[harmonic transition-state theory on optB88-vdW//rev-vdW-DF2] formation of surface-bound C6H6 and H from adsorbed cyclo[CH2CHCHCHCHCH] on Ir(100) (remark: the same calculation in rev-vdW-DF2 missed its lab check on barriers): log10 of the forward rate constant in s⁻¹ at 200 °C = 7.1, log10 of the forward rate constant in s⁻¹ at 300 °C = 8.2, log10 of the forward rate constant in s⁻¹ at 400 °C = 9.0, log10(k_rev/s⁻¹) at 300 °C, per site at unit coverages = 1.4
[harmonic transition-state theory on rev-vdW-DF2] bond cleavage in HCOOH* to yield CHOH* and O* on Rh(211) with an acetylacetonate adlayer of 1.7 ligands nm⁻², 1.78 nm² cell, acac: acetylacetonate (remark: this method missed its lab check on clean surfaces' barriers): log10 of the forward rate constant in s⁻¹ at 200 °C = 2.1, log10 of the forward rate constant in s⁻¹ at 300 °C = 3.7, log10 of the forward rate constant in s⁻¹ at 400 °C = 4.9, log10(k_rev/s⁻¹) at 300 °C, per site at unit coverages = 1.9